Formula, Space group, Theory, net moment per magnetic atom from an unconstrained noncollinear calculation [μB]
Na2MnScO3F, P63mc, r2SCAN+U, 0.00